Calculated properties

GeWO$_4$ [Pmmn] by r2SCAN+D4 => computed monolayer E$_g$,dir − E$_g$ 0.11 eV, isolated-layer ionization energy IE (work function if metallic) 6.81 eV, vacuum level difference across the freestanding monolayer 0.00 eV, computed bulk-to-monolayer band-gap widening 0.84 eV, 2D magnetization M$_{2D}$ of a freestanding layer 0 μB per nm²
SbSeI [C2/m] by r2SCAN+rVV10 => computed monolayer E$_g$,dir − E$_g$ 0.15 eV, isolated-layer ionization energy IE (work function if metallic) 5.91 eV, vacuum level difference across the freestanding monolayer 0.00 eV, computed bulk-to-monolayer band-gap widening 0.31 eV, 2D magnetization M$_{2D}$ of a freestanding layer 0 μB per nm²
ZnSb$_2$O$_3$Cl$_2$ [Pnma] by r2SCAN+D4 => computed monolayer E$_g$,dir − E$_g$ 0.03 eV, isolated-layer ionization energy IE (work function if metallic) 8.24 eV, vacuum level difference across the freestanding monolayer 0.00 eV, computed bulk-to-monolayer band-gap widening -0.41 eV, 2D magnetization M$_{2D}$ of a freestanding layer 0 μB per nm²
InSI [Pmmn] by r2SCAN+rVV10 => computed monolayer E$_g$,dir − E$_g$ 0.00 eV, isolated-layer ionization energy IE (work function if metallic) 6.56 eV, vacuum level difference across the freestanding monolayer 0.00 eV, computed bulk-to-monolayer band-gap widening 0.25 eV, 2D magnetization M$_{2D}$ of a freestanding layer 0 μB per nm²